{"formula": "reduced-density amorphous InGaZnO4 (ρ = 4.75 g cm⁻³)", "case": "O atom (bonded to 1 In and 2 Ga; 3.08 Å from the defect) at an O vacancy (charge 0; the missing O was bonded to 1 Ga and 2 Zn; nearest metals Ga at 1.5 Å, Zn at 1.7 Å, Zn at 2.8 Å, In at 3.1 Å and Ga at 3.6 Å)", "xc": "DFT (r2SCAN)", "remark": "not checked against measurements; a learned potential made the glass; with the core hole its sign may differ", "O 1s binding energy shift in the initial-state approximation, relative to the O mean in the pristine film [eV]": -0.06, "initial-state ΔBE(O 1s) vs. the same atom without the defect [eV]": -0.19}
{"formula": "amorphous In-Ga oxide (In:Ga = 1:5)", "case": "O atom (bonded to 1 In and 3 Ga; 2.67 Å from the defect) at an O vacancy holding one H (charge -1; as H on metal; the missing O was bonded to 3 Ga; nearest metals Ga at 1.6 Å, In at 1.8 Å, Ga at 2.1 Å, Ga at 3.1 Å and Ga at 3.4 Å)", "xc": "DFT (r2SCAN)", "remark": "not checked against measurements; a learned potential made the glass; metals trap two of the electrons, and in HSE06 such forms are almost never as stable as charge +1; without the cell's charged background, about 0.2 eV higher per unit of positive charge; with the core hole its sign may differ", "O 1s binding energy shift in the initial-state approximation, relative to the O mean in the pristine film [eV]": -0.07, "initial-state ΔBE(O 1s) vs. the same atom without the defect [eV]": -0.26}
{"formula": "a-In–Ga–Zn–O with cation ratio In:Ga:Zn = 1:1:2", "case": "O atom (of a hydroxyl; neighbours Zn at 1.93 Å (which has 4 O), Zn at 2.05 Å (5 O), Zn at 2.06 Å (4 O); H at 0.984 Å; 0.98 Å from the defect) at interstitial H (charge +1; as a hydroxyl; nearest metals Zn at 2.3 Å, Zn at 2.6 Å, Zn at 2.6 Å, In at 2.7 Å and In at 2.8 Å)", "xc": "DFT (r2SCAN)", "remark": "not checked against measurements; a learned potential made the glass; without the cell's charged background, about 0.2 eV higher per unit of positive charge; with the core hole its sign may differ", "O 1s binding energy shift in the initial-state approximation, relative to the O mean in the pristine film [eV]": 0.54, "initial-state ΔBE(O 1s) vs. the same atom without the defect [eV]": 0.98}
{"formula": "non-crystalline In-Ga oxide of metal composition In:Ga = 3:1", "case": "O atom (bonded to 4 In; 2.69 Å from the defect) at interstitial H (charge +1; as a hydroxyl; nearest metals In at 2.5 Å, In at 2.7 Å, In at 2.7 Å, In at 2.9 Å and In at 3.2 Å)", "xc": "DFT (r2SCAN)", "remark": "not checked against measurements; a learned potential made the glass; without the cell's charged background, about 0.2 eV higher per unit of positive charge; with the core hole its sign may differ", "O 1s binding energy shift in the initial-state approximation, relative to the O mean in the pristine film [eV]": -0.02, "initial-state ΔBE(O 1s) vs. the same atom without the defect [eV]": 0.05}
{"formula": "a-In–Ga–Zn–O with cation ratio In:Ga:Zn = 1:3:2", "case": "O atom (bonded to 1 In and 2 Zn; 3.05 Å from the defect) at an O vacancy (charge +2; the missing O was bonded to 1 In, 1 Ga and 1 Zn; nearest metals Zn at 2.4 Å, In at 2.9 Å, Ga at 3.2 Å, Ga at 3.3 Å and Ga at 3.4 Å)", "xc": "DFT (r2SCAN)", "remark": "not checked against measurements; a learned potential made the glass; without the cell's charged background, about 0.2 eV higher per unit of positive charge; with the core hole its sign may differ", "O 1s binding energy shift in the initial-state approximation, relative to the O mean in the pristine film [eV]": -0.69, "initial-state ΔBE(O 1s) vs. the same atom without the defect [eV]": 0.27}
{"formula": "a-In–Ga–Zn–O with cation ratio In:Ga:Zn = 2:1:3", "case": "O atom (bonded to 1 In, 1 Ga and 2 Zn; to 2 In and 2 Zn without the defect; 2.94 Å from the defect) at interstitial H (charge +1; as a hydroxyl; nearest metals Zn at 2.3 Å, Zn at 2.3 Å, Zn at 2.7 Å, Zn at 2.7 Å and Ga at 2.8 Å)", "xc": "DFT (r2SCAN)", "remark": "not checked against measurements; a learned potential made the glass; without the cell's charged background, about 0.2 eV higher per unit of positive charge; with the core hole its sign may differ", "O 1s binding energy shift in the initial-state approximation, relative to the O mean in the pristine film [eV]": -0.38, "initial-state ΔBE(O 1s) vs. the same atom without the defect [eV]": 0.30}
{"formula": "amorphous In-Zn oxide (In:Zn = 1:3)", "case": "O atom (bonded to 1 In and 3 Zn; 3.30 Å from the defect) at interstitial H (charge -1; as a hydroxyl; nearest metals Zn at 2.3 Å, Zn at 2.4 Å, Zn at 2.5 Å, Zn at 2.7 Å and Zn at 2.9 Å)", "xc": "DFT (r2SCAN)", "remark": "not checked against measurements; a learned potential made the glass; it may ionize in a larger cell; metals trap two of the electrons, and in HSE06 such forms are almost never as stable as charge +1; includes a lasting rearrangement of the glass; without the cell's charged background, about 0.2 eV higher per unit of positive charge; with the core hole its sign may differ", "O 1s binding energy shift in the initial-state approximation, relative to the O mean in the pristine film [eV]": 0.14, "initial-state ΔBE(O 1s) vs. the same atom without the defect [eV]": -0.04}
{"formula": "amorphous In-Ga-Zn oxide (In:Ga:Zn = 10:1:1)", "case": "O atom (bonded to 3 In; 2.59 Å from the defect) at an O vacancy (charge 0; the missing O was bonded to 3 In; nearest metals In at 1.8 Å, In at 1.8 Å, In at 3.0 Å, In at 3.2 Å and In at 3.5 Å)", "xc": "DFT (r2SCAN)", "remark": "not checked against measurements; a learned potential made the glass; with the core hole its sign may differ", "O 1s binding energy shift in the initial-state approximation, relative to the O mean in the pristine film [eV]": -0.07, "initial-state ΔBE(O 1s) vs. the same atom without the defect [eV]": 0.04}
{"formula": "non-crystalline In2O3", "case": "O atom (bonded to 4 In; to 3 In without the defect; 3.33 Å from the defect) at an O vacancy (charge 0; the missing O was bonded to 3 In; nearest metals In at 1.8 Å, In at 1.8 Å, In at 2.5 Å, In at 3.4 Å and In at 3.7 Å)", "xc": "DFT (r2SCAN)", "remark": "not checked against measurements; a learned potential made the glass; with the core hole its sign may differ", "O 1s binding energy shift in the initial-state approximation, relative to the O mean in the pristine film [eV]": -0.15, "initial-state ΔBE(O 1s) vs. the same atom without the defect [eV]": 0.00}
{"formula": "amorphous In-Ga-Zn oxide (In:Ga:Zn = 2:1:1)", "case": "O atom (neighbours Ga at 1.92 Å (which has 3 O), In at 2.15 Å (5 O), In at 2.23 Å (6 O), In at 2.39 Å (6 O); 3.2 Å from the defect) at an O vacancy (charge 0; the missing O was bonded to 1 In, 1 Ga and 1 Zn; nearest metals Ga at 1.5 Å, In at 1.9 Å, Zn at 2.5 Å, Ga at 3.4 Å and Zn at 3.5 Å)", "xc": "DFT (r2SCAN)", "remark": "not checked against measurements; a learned potential made the glass; with the core hole its sign may differ", "O 1s binding energy shift in the initial-state approximation, relative to the O mean in the pristine film [eV]": -0.28, "initial-state ΔBE(O 1s) vs. the same atom without the defect [eV]": -0.33}
{"formula": "non-crystalline Ga2O3", "case": "O atom (bonded to 3 Ga; 2.45 Å from the defect) at an O vacancy holding one H (charge +1; as H on metal; the missing O was bonded to 3 Ga; nearest metals Ga at 1.7 Å, Ga at 1.8 Å, Ga at 2.4 Å, Ga at 3.0 Å and Ga at 3.1 Å)", "xc": "DFT (r2SCAN)", "remark": "not checked against measurements; a learned potential made the glass; includes a lasting rearrangement of the glass; without the cell's charged background, about 0.2 eV higher per unit of positive charge; with the core hole its sign may differ", "O 1s binding energy shift in the initial-state approximation, relative to the O mean in the pristine film [eV]": 0.41, "initial-state ΔBE(O 1s) vs. the same atom without the defect [eV]": 0.59}
{"formula": "a-In–Ga–Zn–O with cation ratio In:Ga:Zn = 2:2:1", "case": "O atom (bonded to 1 In, 1 Ga and 1 Zn; 2.01 Å from the defect) at interstitial H (charge -1; as a hydroxyl; nearest metals Ga at 2.3 Å, Ga at 2.8 Å, In at 2.9 Å, Zn at 2.9 Å and In at 3.3 Å)", "xc": "DFT (r2SCAN)", "remark": "not checked against measurements; a learned potential made the glass; metals trap two of the electrons, and in HSE06 such forms are almost never as stable as charge +1; includes a lasting rearrangement of the glass; without the cell's charged background, about 0.2 eV higher per unit of positive charge; with the core hole its sign may differ", "O 1s binding energy shift in the initial-state approximation, relative to the O mean in the pristine film [eV]": -0.53, "initial-state ΔBE(O 1s) vs. the same atom without the defect [eV]": 0.27}
{"formula": "a-In–Ga–Zn–O with cation ratio In:Ga:Zn = 4:1:1", "case": "O atom (bonded to 2 In, 1 Ga and 1 Zn; 3.58 Å from the defect) at interstitial H (charge +1; as a hydroxyl; nearest metals In at 2.4 Å, In at 2.8 Å, In at 2.8 Å, In at 2.9 Å and Ga at 3.0 Å)", "xc": "DFT (r2SCAN)", "remark": "not checked against measurements; a learned potential made the glass; without the cell's charged background, about 0.2 eV higher per unit of positive charge; with the core hole its sign may differ", "O 1s binding energy shift in the initial-state approximation, relative to the O mean in the pristine film [eV]": 0.17, "initial-state ΔBE(O 1s) vs. the same atom without the defect [eV]": -0.01}
{"formula": "amorphous In-Ga-Zn oxide (In:Ga:Zn = 1:1:4)", "case": "O atom (bonded to 3 In and 1 Zn; 3.11 Å from the defect) at an O vacancy holding one H (charge -1; as H on metal; the missing O was bonded to 4 Zn; nearest metals Zn at 1.5 Å, Zn at 1.7 Å, In at 2.1 Å, Zn at 2.7 Å and Zn at 3.3 Å)", "xc": "DFT (r2SCAN)", "remark": "not checked against measurements; a learned potential made the glass; it may ionize in a larger cell; metals trap two of the electrons, and in HSE06 such forms are almost never as stable as charge +1; without the cell's charged background, about 0.2 eV higher per unit of positive charge; with the core hole its sign may differ", "O 1s binding energy shift in the initial-state approximation, relative to the O mean in the pristine film [eV]": -0.19, "initial-state ΔBE(O 1s) vs. the same atom without the defect [eV]": -0.07}
{"formula": "non-crystalline In-Ga oxide of metal composition In:Ga = 1:1", "case": "O atom (neighbours Ga at 1.88 Å (which has 5 O), Ga at 2.02 Å (5 O), In at 2.20 Å (6 O), In at 2.23 Å (5 O)), melt-quench model no. 2, without defects", "xc": "DFT (r2SCAN)", "remark": "not checked against measurements; a learned potential made the glass", "O 1s binding energy shift in the initial-state approximation, relative to the O mean in the pristine film [eV]": 0.17}
{"formula": "non-crystalline In-Zn oxide of metal composition In:Zn = 1:5", "case": "O atom (bonded to 1 In and 3 Zn; to 1 In and 4 Zn without the defect; 1.92 Å from the defect) at an O vacancy (charge +2; the missing O was bonded to 4 Zn; nearest metals Zn at 1.9 Å, Zn at 2.0 Å, Zn at 2.1 Å, Zn at 2.5 Å and Zn at 2.9 Å)", "xc": "DFT (r2SCAN)", "remark": "not checked against measurements; a learned potential made the glass; without the cell's charged background, about 0.2 eV higher per unit of positive charge; with the core hole its sign may differ", "O 1s binding energy shift in the initial-state approximation, relative to the O mean in the pristine film [eV]": 0.01, "initial-state ΔBE(O 1s) vs. the same atom without the defect [eV]": -0.46}